Tl$_{2}$Ho$_{5}$In(AsO$_{4}$)$_{8}$ (Pmm2) | HSE06 (remark: 4f levels left out) | calculated VBM–CBM gap 3.9 eV